Computed values

## Ag3TaSSe3 (#160), under biaxial strain of -2.25% in the (0001) plane, other dimensions fixed
PBEsol results
strain energy per atom: 5.397 meV per atom
mean in-plane normal stress in the tension-positive convention: -1.377 GPa

## In3GaP2Sb2 (#5), under biaxial strain of +3% in the (100) plane, other dimensions fixed
r2SCAN results
strain energy per atom: 19.17 meV per atom
mean in-plane normal stress in the tension-positive convention: 3.357 GPa

## Cu3Sn (#194), under biaxial strain of +3% in the (11-20) plane, other dimensions fixed
PET-MAD-S 1.6 (machine-learned potential) results
strain energy per atom: 17.78 meV per atom
mean in-plane normal stress in the tension-positive convention: 6.288 GPa

## ZnHgTe2 (P3m1), +1.5% biaxial strain in the (11-20) plane
SevenNet-l3i5 (machine-learned potential) results
strain energy per atom: 2.845 meV per atom
mean in-plane normal stress in the tension-positive convention: 0.919 GPa